DFT results

Co3Ag3Sn2 (space group #25) by PET-OMat-S (machine-learned potential) => V/N 16.3 Å^3/atom
EuCo2P2 (space group #139) by DFT (PBEsol) (remark: doubtful) => DOS within ~0.2 eV of E_F 0.946 states/eV per atom, DOS spin polarization near E_F 54.93 %
Ti2TaWRu4 (space group #123) by WC => DOS within ~0.2 eV of E_F 1.230 states/eV per atom
Mg2GePBr3 (space group P4/mmm) by DFT-LDA (remark: doubtful) => DOS within ~0.2 eV of E_F 0.123 states/eV per atom